DFT results

- amorphous InGaZnO4 of low density (4.75 g/cm³), Ga atom (bonded to 4 O at 1.81 to 1.88 Å) (the lower in coupling of 2 such), defect-free, quenched sample 1: HSE06 on r2SCAN geometries (remark: such values missed their lab check; a learned potential made the glass) quadrupole interaction constant C_Q of the ⁷¹Ga nucleus -18.3 MHz